Calculated properties

At the DFT-LDA level, USiSe(100) surface (I4/mmm) (d_slab = 5.8 Å) (remark: doubtful: it includes the strain energy of another functional's geometry) shows a surface formation energy of 1.64 J m-2.